Compound	Case	Method	Remark	Monolayer thickness (from the uncoated surface's top atom to the molecules', not counting H) [Å]
bare Ir(111)	ordered monolayer of the thiol C6H5F9S (R-SH → RS* + ½ H2, R = 1H,1H,2H,2H-perfluorohexyl), 2.24 molecules per nm², 1 per cell	rev-vdW-DF2	this kind of calculation missed its lab check	6.9
adsorbate-free Pd(111) surface	ordered monolayer of the thiol C6H6S (R-SH → RS* + ½ H2, R = phenyl), areal density 3.81 nm⁻², 2-molecule supercell	rev-vdW-DF2	this kind of calculation missed its lab check; r2SCAN+rVV10's magnetism here may be an artefact	4.9
adsorbate-free Ag(111) surface	ordered monolayer of the phosphonic acid C4H11O3P (R-PO(OH)2 → RPO3* + H2, R = butyl), areal density 3.97 nm⁻², 2-molecule supercell	rev-vdW-DF2	this kind of calculation missed its lab check	6.2
adsorbate-free Pt(111) surface	ordered monolayer of the carboxylic acid C13H26O2 (R-COOH → RCOO* + ½ H2, R = dodecyl), areal density 4.28 nm⁻², 2-molecule supercell	rev-vdW-DF2	this kind of calculation missed its lab check	14.0
bare Au(111)	ordered monolayer of the phosphonic acid C11H25O3P (R-PO(OH)2 → RPO3H* + ½ H2, R = undecyl), 3.43 molecules per nm², 1 per cell	rev-vdW-DF2	this kind of calculation missed its lab check; without the herringbone reconstruction	12.2
diamond(111) fully terminated by H, one H per top-layer C atom	ordered monolayer of the alkyne C6H10 (C-H* + R-C≡CH → C-CH=CHR*, R = butyl), areal density 3.65 nm⁻², 1-molecule supercell	rev-vdW-DF2	this kind of calculation missed its lab check	6.1
bare wurtzite ZnO(10-10)	ordered monolayer of the sulfonic acid C18H38O3S (R-SO3H → RSO3* + H*, R = octadecyl, H* on a surface anion), 2.98 molecules per nm², 1 per cell	rev-vdW-DF2	this kind of calculation missed its lab check	15.9
pristine m-HfO₂(001)	ordered monolayer of the carboxylic acid C8H8O2 (R-COOH → RCOO* + H*, R = benzyl, H* on a surface anion), areal density 2.53 nm⁻², 2-molecule supercell	rev-vdW-DF2	this kind of calculation missed its lab check; includes a rearrangement of the surface	5.2